hexagonal MoNbTe4 in P-6m2, no. 187 | r²SCAN+rVV10 | volume: 27 Å³/atom
perovskite GaLuO3 | r²SCANh | volume: 11 Å³/atom